α-cristobalite SiO2(101) with a single-silanol density of 4.9 nm⁻², band of the Si-O stretch of O bonded to In and Si (one mode per cell) at the reacting site after the step O-SiMe3* + InMe3 → O-InMe2* + SiMe4 (earlier: SiMe3(NMe2) binds at O-H and loses NMe2 as HNMe2), 1.6 nm² supercell; r2SCAN+rVV10 (remark: not checked against measurements; the product may have lower forms); surface-normal component of the infrared intensity per cell 160 km/mol